{"compound": "211 MAX phase Ti2AlC", "system": "isolated Mo impurity", "method": "r2SCAN meta-GGA", "remark": "it replaces Ti", "solution enthalpy at the solid solubility limit [eV]": 0.34, "ΔV on adding the solute [Å³ per solute atom]": -3.6}
{"compound": "orthorhombic CaPtAl", "space_group": "Pnma", "system": "isolated Cu impurity", "method": "r2SCAN meta-GGA", "remark": "it replaces Pt", "solution enthalpy at the solid solubility limit [eV]": 0.12, "ΔV on adding the solute [Å³ per solute atom]": 0.5}
{"compound": "rock-salt MnN", "space_group": "Fm-3m", "system": "dilute Bi solute", "method": "r2SCAN meta-GGA", "remark": "it replaces Mn", "solution enthalpy at the solid solubility limit [eV]": 5.34, "ΔV on adding the solute [Å³ per solute atom]": 18.5}
{"compound": "hexagonal Zr3Al3C5", "space_group": "P63/mmc", "system": "isolated Cu impurity", "method": "r2SCAN meta-GGA", "remark": "it replaces Al", "solution enthalpy at the solid solubility limit [eV]": 1.49, "ΔV on adding the solute [Å³ per solute atom]": -0.9}
{"compound": "GaTi3N2", "space_group": "P63/mmc", "system": "dilute Bi solute", "method": "r2SCAN meta-GGA", "remark": "it replaces Ga", "solution enthalpy at the solid solubility limit [eV]": 0.56, "ΔV on adding the solute [Å³ per solute atom]": 6.0}
{"compound": "cubic Ti7TaC8", "space_group": "Fm-3m", "system": "isolated Fe impurity", "method": "r2SCAN meta-GGA", "remark": "it replaces Ta", "solution enthalpy at the solid solubility limit [eV]": 2.07, "ΔV on adding the solute [Å³ per solute atom]": -5.2, "magnetic moment of the solute atom [Bohr magnetons]": 2.2}
{"compound": "tetragonal FeNi3", "space_group": "I4/mmm", "system": "isolated Al impurity", "method": "r2SCAN meta-GGA", "remark": "it replaces Fe", "solution enthalpy at the solid solubility limit [eV]": 0.82, "ΔV on adding the solute [Å³ per solute atom]": 0.8}
{"compound": "hexagonal ZrRhSn", "space_group": "P-62c", "system": "isolated Ta impurity", "method": "r2SCAN meta-GGA", "remark": "it replaces Zr", "solution enthalpy at the solid solubility limit [eV]": 0.76, "ΔV on adding the solute [Å³ per solute atom]": -4.2}
{"compound": "CrB-type NiB", "system": "isolated Cu impurity", "method": "r2SCAN meta-GGA", "remark": "it replaces Ni", "solution enthalpy at the solid solubility limit [eV]": 0.84, "ΔV on adding the solute [Å³ per solute atom]": 1.6}
{"compound": "orthorhombic Y3Rh", "space_group": "Pnma", "system": "isolated Cr impurity", "method": "r2SCAN meta-GGA", "remark": "it replaces Rh", "solution enthalpy at the solid solubility limit [eV]": 0.67, "ΔV on adding the solute [Å³ per solute atom]": 8.7, "magnetic moment of the solute atom [Bohr magnetons]": -3.8}
{"compound": "orthorhombic BaNi2Si", "space_group": "Pmmn", "system": "isolated Mg impurity", "method": "r2SCAN meta-GGA", "remark": "it replaces Si", "solution enthalpy at the solid solubility limit [eV]": 1.01, "ΔV on adding the solute [Å³ per solute atom]": 9.3}
{"compound": "hexagonal Ta5N6", "space_group": "P63/mcm", "system": "dilute oxygen-for-nitrogen substitution (O_N)", "method": "r2SCAN meta-GGA", "solution enthalpy at the solid solubility limit [eV]": 1.54, "ΔV on adding the solute [Å³ per solute atom]": 1.5}
{"compound": "hexagonal Ti5Si3", "system": "isolated La impurity", "method": "r2SCAN meta-GGA", "remark": "it replaces Ti", "solution enthalpy at the solid solubility limit [eV]": 2.28, "ΔV on adding the solute [Å³ per solute atom]": 16.0}
{"compound": "tetragonal Ti2In5", "space_group": "P4/mbm", "system": "isolated Si impurity", "method": "r2SCAN meta-GGA", "remark": "it replaces In", "solution enthalpy at the solid solubility limit [eV]": 0.92, "ΔV on adding the solute [Å³ per solute atom]": -11.4}
{"compound": "CsCl-type FeCo", "system": "isolated Si impurity", "method": "r2SCAN meta-GGA", "remark": "it replaces Fe", "solution enthalpy at the solid solubility limit [eV]": 0.20, "ΔV on adding the solute [Å³ per solute atom]": -1.5}
{"compound": "trigonal Hf6CO", "space_group": "P-31c", "system": "isolated Zn impurity", "method": "r2SCAN meta-GGA", "remark": "it replaces Hf", "solution enthalpy at the solid solubility limit [eV]": 2.22, "ΔV on adding the solute [Å³ per solute atom]": -4.4}